DFT results

At the HSE06 level, the In_Mn defect in a sheet of Cl4MnNi (x_In = 25%) (remark: doubtful) shows a computed max. energy gap near EF of 2.840 eV.
At the PBEsol+D3(BJ) level, the Ge_i^{0} defect in Al2Ga2GeO8 (C2/m) (26 atoms per supercell) shows a computed max. energy gap near EF of 1.020 eV and a computed occupied-unoccupied gap of 1.020 eV.
According to PBEsol, the O_i^{0} defect in ordered Sc0.5In0.5N (P3m1) (36 atoms per supercell) has a computed max. energy gap near EF of 1.363 eV and a computed occupied-unoccupied gap of 1.363 eV.
According to r²SCAN+rVV10, ordered SnS1.75Se0.25 (P3m1) has a computed max. energy gap near EF of 0.937 eV and a computed occupied-unoccupied gap of 0.937 eV.